gas-phase dissociation Mo(CO)(PMe3)⁻ → Mo(PMe3)⁻ (as loosely held pieces) + CO by ωB97M-V//ωB97X-D3(BJ) (remark: not checked against measurements; a ground state's spin is unsure; spin-contaminated) -> dissociation energy at 0 K 1.49 eV
gas-phase dissociation MgCp(vinyl)⁺ → Mg(vinyl)⁺ + Cp by ωB97M-V//ωB97X-D3(BJ) (remark: not checked against measurements) -> dissociation energy at 0 K 2.07 eV
gas-phase dissociation InCp3⁺ → InCp2⁺ (rearranged) + Cp by ωB97M-V//ωB97X-D3(BJ) (remark: not checked against measurements) -> dissociation energy at 0 K 0.83 eV
the gas-phase dissociation P(NH2)(NHtBu)2⁺ → P(NH2)(NHtBu) + NHtBu⁺ (rearranged) by ωB97M-V//ωB97X-D3(BJ) (remark: not checked against measurements) -> dissociation energy at 0 K 1.35 eV